Simulation summary

1. Zn2HgPI3 [Pm]: DFT-r2SCAN E_form -0.57 eV atom⁻¹
2. Cd3ZnO4 [Pm]: BLYP E_form -1.29 eV atom⁻¹
3. Ta2WVP4 [P-6m2]: DFT-r2SCAN E_form -0.83 eV atom⁻¹
4. V4Cr [R-3m]: MACE-MPA-0 (machine-learned potential) E_form -0.05 eV atom⁻¹
5. BaMg2AgGa [I4mm]: DFT-r2SCAN E_form -0.28 eV atom⁻¹
6. CaAg5 [P6/mmm]: PBEsol+SOC E_form -0.16 eV atom⁻¹
7. InAuSb2 [Pmm2]: DFT (LDA) (remark: doubtful: the cells may differ in a second way, such as a distortion that only some of them made, so their differences needn't come from the stated change) E_form 0.08 eV atom⁻¹
8. Cs2PtI2Br2 [Pmm2]: DFT-r2SCAN E_form -1.35 eV atom⁻¹
9. Tl3In2P3S3 [Pmm2]: PET-OMat-S (machine-learned potential) E_form -0.08 eV atom⁻¹
10. BaSrCdF6 [Imm2]: DFT (LDA) (remark: doubtful: it includes the strain energy of another functional's geometry) E_form -3.48 eV atom⁻¹
11. LiCaP [P63/mmc]: DFT-HSE06 E_form -1.10 eV atom⁻¹
12. FeGaGe [F-43m]: DFT-HSE06 (remark: doubtful: a missing or small moment may come from starting with too little spin, or none) E_form 0.59 eV atom⁻¹
13. CdZn3Te4 [P-43m]: DFT-PBEsol E_form -0.39 eV atom⁻¹
14. YInCu2O4 [P-6m2], (2,2) superlattice: DFT-PBEsol E_form -1.81 eV atom⁻¹
15. CaPdCuP2 [I-4m2]: PET-OMat-S (machine-learned potential) E_form -0.73 eV atom⁻¹
16. Cs2ZnF4 [I4/mmm]: DFT-r2SCAN E_form -2.84 eV atom⁻¹
17. W5MoN6 [P-6m2]: DFT-PBEsol E_form -0.32 eV atom⁻¹
18. Ca2InO3Cl [P4/nmm]: vdW-DF-C09 E_form -2.50 eV atom⁻¹
19. ZrVAl2 [P4/mmm]: r2SCAN+SOC E_form -0.30 eV atom⁻¹
20. HfPtNiSi2 [I-4m2]: DFT-HSE06 E_form -0.85 eV atom⁻¹
21. MnNi2 [Fd-3m]: OFR2 (remark: not the ground state) E_form -0.05 eV atom⁻¹
22. Ti4AsInN2 [P-6m2]: DFT-PBEsol E_form -1.33 eV atom⁻¹
23. Ni6Ge2Si [P-6]: DFT-r2SCAN E_form -0.34 eV atom⁻¹
24. W2RuNi [P4/mmm]: DFT-PBEsol E_form -0.01 eV atom⁻¹
25. Ba2Sc2O5 [P4/mmm]: SCAN+rVV10 E_form -3.52 eV atom⁻¹
26. Sb4S5Te [C2/m]: DFT-PBEsol E_form -0.17 eV atom⁻¹
27. CdCu3O4 [R3m]: DFT-r2SCAN E_form -0.62 eV atom⁻¹
28. MgSnGe2O6 [R3]: DFT-r2SCAN (remark: doubtful: it includes the strain energy of another functional's geometry) E_form -1.86 eV atom⁻¹
29. MgZn2Cd4O7 [Imm2]: DFT (LDA) E_form -1.46 eV atom⁻¹
30. Ta6ZnGa2Al3 [C2]: DFT-r2SCAN E_form -0.22 eV atom⁻¹
31. In3AlSb2As2 [Pmm2]: rev-vdW-DF2 (remark: doubtful: it includes the strain energy of another functional's geometry) E_form -0.16 eV atom⁻¹
32. Ge2SSe3 [C2/m]: r2SCAN+rVV10 E_form -0.21 eV atom⁻¹